HSE06 run on Hf2O7Sc2 (C2/m) finished: E_f = -3.63 eV per atom